First-principles data

We ran HSE06 on Pd₂AgSn₄ (space group No. 166) (remark: doubtful) and found that its D(E) averaged from about 0.2 eV below to about 0.2 eV above EF is 0.321 states/eV per atom. When the (110) Pt₅Al surface (space group No. 12) (10.9 Å thick) is calculated with r2SCAN+SOC, the D(E) averaged from about 0.2 eV below to about 0.2 eV above EF is 0.845 states/eV per atom. We ran HSE06 on the (110) VMo surface (space group No. 221) (10.7 Å thick) and found that its D(E) averaged from about 0.2 eV below to about 0.2 eV above EF is 0.685 states/eV per atom. When the (112̄0) Mn₃Fe₃Co surface (space group No. 160) (6.1 Å thick) is calculated with PBEsol (remark: not the ground state; doubtful), the D(E) averaged from about 0.2 eV below to about 0.2 eV above EF is 1.237 states/eV per atom, the spin polarization P close to the Fermi level is -4.10 % and the largest atomic spin magnetic moment is 3.009 μB. We ran PBEsol on the (010) surface of TiV6Mo5 (space group Cmmm) (19.4 Å film) and found that its D(E) averaged from about 0.2 eV below to about 0.2 eV above EF is 1.079 states/eV per atom. When the (11-20) surface of Zr4Sb2AsP (space group P-3m1) (9.6 Å film) is calculated with vdW-DF-C09, the D(E) averaged from about 0.2 eV below to about 0.2 eV above EF is 0.490 states/eV per atom. We ran PBEsol on the (100) TbNi₂Ge₂ surface (space group No. 139) (8.0 Å thick) and found that its D(E) averaged from about 0.2 eV below to about 0.2 eV above EF is 1.984 states/eV per atom, its spin polarization P close to the Fermi level is -65.98 % and its largest atomic spin magnetic moment is 5.845 μB. When BaZn₂AsSb (space group No. 129) is calculated with r2SCAN+SOC, the D(E) averaged from about 0.2 eV below to about 0.2 eV above EF is 0.241 states/eV per atom. We ran mBEEF on the (101̄0) Sc₂HfB₆ surface (space group No. 191) (18.8 Å thick) and found that its D(E) averaged from about 0.2 eV below to about 0.2 eV above EF is 0.275 states/eV per atom. We ran PBEsol+SOC on the (100) CeNi₂P₂ surface (space group No. 139) (5.8 Å thick) and found that its D(E) averaged from about 0.2 eV below to about 0.2 eV above EF is 1.947 states/eV per atom. When Mg₂Zr₂Ti (space group No. 139) is calculated with LDA, the D(E) averaged from about 0.2 eV below to about 0.2 eV above EF is 0.629 states/eV per atom. We ran r2SCAN+SOC on the (112̄0) Ti₄AuZnC₂ surface (space group No. 187) (6.1 Å thick) and found that its D(E) averaged from about 0.2 eV below to about 0.2 eV above EF is 0.650 states/eV per atom. When the (0001) Hf₆In₂N surface (space group No. 164) (15.3 Å thick) is calculated with HSE06, the D(E) averaged from about 0.2 eV below to about 0.2 eV above EF is 0.710 states/eV per atom. We ran PBEsol on RuCoNi (space group No. 107) and found that its D(E) averaged from about 0.2 eV below to about 0.2 eV above EF is 1.396 states/eV per atom, its mean Fermi speed is 3.045 10⁵ m/s, its spin polarization P close to the Fermi level is -6.81 %, its Voigt–Reuss–Hill shear modulus is 142.7 GPa, its Hill-averaged Young's modulus is 362.4 GPa and its C11 is 481.9 GPa. When the (100) ZrVSb surface (space group No. 139) (8.0 Å thick) is calculated with PBEsol, the D(E) averaged from about 0.2 eV below to about 0.2 eV above EF is 0.771 states/eV per atom. We ran TM on the (001) surface of Al5Se8 (space group F-43m) (5.2 Å film) and found that its D(E) averaged from about 0.2 eV below to about 0.2 eV above EF is 0.390 states/eV per atom.